DFT results

crystal, system, theory, remark, segregation energy from a substitutional site in bulk MoSi2 (negative if bound) (most stable site) [eV]
Mn replacing Si at the (112)[1-10] STGB in C11b MoSi2, Γ = 1/0.82 atoms/nm², RPBE, not checked against measurements; the solute relaxes over 1 Å off that site, -0.74